First-principles data

When Ba2HfS2Te2 (I4/mmm) is calculated with r²SCAN (remark: doubtful), the volume is 31.4 Å³ per atom.
When trigonal Ga$_{2}$Al$_{4}$N$_{5}$P (P3m1) (+1.5% equibiaxial strain in (11$\bar{2}$0)) is calculated with PBEsol (remark: without LO-TO splitting), the highest optical phonon frequency at Γ is 761 1/cm.